When hexagonal ZnMoN2 (P63mc) is calculated with r²SCAN, the density is 7.50 g/cm³ and the energy above competing phases is 17 meV/atom.
We ran r²SCAN on CaMgZn (Amm2) and found that its density is 3.03 g/cm³, its energy above competing phases is 42 meV/atom, its cohesive energy is 1.94 eV/atom and its states at Fermi level is 0.56 per eV per atom.
We ran r²SCAN on tetragonal Sc2TiN3 (I4/mmm) and found that its density is 4.65 g/cm³, its energy above competing phases is 22 meV/atom and its states at Fermi level is 0.23 per eV per atom.
We ran r²SCAN on trigonal Mg2Rh3Bi (P-3m1) and found that its density is 9.80 g/cm³, its energy above competing phases is 25 meV/atom, its cohesive energy is 4.10 eV/atom and its states at Fermi level is 0.39 per eV per atom.
We ran r²SCAN on rhombohedral ZrNb2C2 (R3m) and found that its density is 7.26 g/cm³, its cohesive energy is 7.45 eV/atom and its states at Fermi level is 0.444 per eV per atom.
We ran r²SCAN on orthorhombic Li3Sr3Ni4N4 (Immm) and found that its density is 4.08 g/cm³, its energy above competing phases is -23 meV/atom, its cohesive energy is 3.99 eV/atom and its states at Fermi level is 0.41 per eV per atom.
In experiments on PdO (P42/mmc), the density is 8.31 g/cm³ and the cohesive energy is 741 kJ/mol (heats of formation). When tetragonal palladium oxide (P42/mmc) is calculated with r²SCAN, the density is 8.13 g/cm³, the energy above competing phases is -128 meV/atom and the cohesive energy is 4.06 eV/atom.
When Cd5Te4Se (I-4) is calculated with r²SCAN+rVV10, the density is 5.75 g/cm³, the energy above competing phases is 5 meV/atom and the cohesive energy is 2.49 eV/atom.